DFT results

| crystal | symmetry | functional | result |
|---|---|---|---|
| KNa2AsBr6 | R3 | r2SCAN+rVV10 | electron mass (in the ab plane) 6.3 m_e; electron mass (along c) 3.6 m_e |
| C20H22N2NiO10S2 | P-1 | r2SCAN+rVV10 | energy above hull 185 meV/atom; cohesive energy 4.90 eV/atom; density 1.73 g/cm³ |
| YMgHg2 | Fm-3m | r²SCAN | states at the Fermi level 0.29 per eV per atom |
| Ba2Ag3GaSn4 | P-4m2 | r²SCAN | nearest neighbours (Ag–Sn) 2.77 Å; nearest neighbours (Ga–Sn) 2.83 Å; nearest neighbours (Ba–Sn) 3.62 Å |
| Ca5UN4 | C2/m | HSE | calculated least direct gap 0.73 eV |
| NaZnInCl4 | P21/m | r2SCAN + SOC | valence spin splitting 0.00 meV; valence spin splitting coefficient α 0.00 eV Å; conduction spin splitting 0.00 meV; conduction spin splitting coefficient α 0.00 eV Å |
| CaBiMnO5 | P2_1/c | r2SCAN+U | magnetisation 0.19 T |
| Ti2PdPtIn2 | P-6m2 | r²SCAN | calculated band gap with spin-orbit coupling 0.00 eV |
| CuCd2F8 | C2/m | r²SCAN | calculated least direct gap 0.30 eV |
| Ca2AgF6 | P-1 | r²SCAN | elastic constant (C44) 28.6 GPa; elastic constant (C55) 44.2 GPa; elastic constant (C66) 26.0 GPa; elastic constant (C14) -4.4 GPa; elastic constant (C15) 1.2 GPa; elastic constant (C16) 7.0 GPa |
| Sc2RhIrGa4 | Amm2 | r²SCAN | states at Fermi level with spin-orbit coupling 0.55 per eV per atom |
| AsTe5 | Cmmm | r2SCAN+rVV10 | plasma frequency 6.30 eV; rms Fermi velocity 9.37 ×10⁵ m/s; resistivity times mean free path 13.6 ×10⁻¹⁶ Ω m²; lowest plasma frequency 3.86 eV; highest plasma frequency 9.44 eV; resistivity times mean free path along best axis 7.56 ×10⁻¹⁶ Ω m² |